Computed values

ZnCrSF$_5$ in P1, neutral Cr-on-Zn antisite defect (3-fold site), supercell of 32 atoms | HISS | calculated largest spacing between adjacent energy levels near the Fermi level: 2.519 eV | calculated E$_{LUMO}$ − E$_{HOMO}$: 2.519 eV | total magnetization of the cell: 14 Bohr magnetons | maximum atom-resolved spin moment: 2.732 Bohr magnetons
zirconium triselenide in P2$_1$/m | HSE06+D3(BJ) | calculated largest spacing between adjacent energy levels near the Fermi level: 0.728 eV | calculated E$_{LUMO}$ − E$_{HOMO}$: 0.728 eV [observed: optical gap = 1.2 eV (ZrSe3 type, optical absorption)]
In$_2$ZnCu$_2$S$_5$ in P1, Tl dopant on an In site (site 1 of 2), on 1 of 8 sublattice sites | hybrid DFT (HSE06) (remark: doubtful) | calculated largest spacing between adjacent energy levels near the Fermi level: 1.058 eV
W2S3Te, Se substituting for S (site 2 of 3) in a sheet, 16.7% Se | hybrid DFT (HSE06) | calculated largest spacing between adjacent energy levels near the Fermi level: 2.090 eV | calculated E$_{LUMO}$ − E$_{HOMO}$: 2.090 eV
CdCu$_2$SiS$_2$Se$_2$ in Fmm2 | WC | calculated largest spacing between adjacent energy levels near the Fermi level: 0.661 eV | calculated E$_{LUMO}$ − E$_{HOMO}$: 0.661 eV
CoY$_2$S$_2$Te$_2$O$_{14}$ in P-1, Lu dopant on an Y site, on 1 of 4 sublattice sites | HSE12s | calculated largest spacing between adjacent energy levels near the Fermi level: 5.423 eV | calculated E$_{LUMO}$ − E$_{HOMO}$: 5.423 eV | total magnetization of the cell: 6 Bohr magnetons | maximum atom-resolved spin moment: 2.742 Bohr magnetons
ordered Ga$_{0.75}$Al$_{0.25}$P$_{0.25}$Sb$_{0.75}$ in Pmm2 | hybrid DFT (HSE06) | calculated largest spacing between adjacent energy levels near the Fermi level: 0.789 eV | calculated E$_{LUMO}$ − E$_{HOMO}$: 0.789 eV
Ti$_2$Si$_3$C$_5$ in I-4m2 | hybrid DFT (HSE06) | calculated largest spacing between adjacent energy levels near the Fermi level: 1.076 eV | calculated E$_{LUMO}$ − E$_{HOMO}$: 1.076 eV